Simulation summary

compound & symmetry & case & method & remark & result & experiment \\
\hline
In2Bi & P-6m2 & (11-20) surface plane, slab thickness = 8.1 Å & r2SCAN & - & mean density of states in a window of roughly ±0.2 eV centred on EF 0.475 states/eV per atom & - \\
AlIn2GaO6 & P-6m2 & Zn_In defect, 1 out of 6 & LDA & - & total magnetization of the cell 1 μ_B; largest atomic spin magnetic moment 0.111 μ_B & - \\
Ga2AsSb & P3m1 & (11-20) surface plane, slab thickness = 8.5 Å & PBE & - & calculated minimum vertical band gap 1.107 eV & bulk GaAs0.5Sb0.5 (alloy, F-43m): band gap 0.81 eV \\
C15 ZrV2 & Fd-3m & W_Zr defect, 1 out of 8 & SCAN & doubtful & mean density of states in a window of roughly ±0.4 eV centred on EF 1.566 states/eV per atom & - \\
Al2CTe & R3m & (11-20) surface plane, slab thickness = 9.2 Å & PBEsol & - & ionisation energy 4.5 eV & - \\
Sc2In4O9 & Cm & - & SevenNet-0 (machine-learned potential) & - & B0 157 GPa & - \\
InGa3Se2S2 & P3m1 & As_S defect (next to 3 In), 1 out of 8 & PET-OMat-S+D3(BJ) (machine-learned potential) & - & substitutional energy 2.0 eV & - \\
BeZnO2 & I-42d & Bi_Zn defect, 1 out of 8 & PBEsol & - & unit-cell parameter a 4.364 Å; c lattice constant 7.948 Å; ⟨d⟩ from the doped site to its 4 NNs 2.220 Å; relative variation of the volume per atom 5.112 % & - \\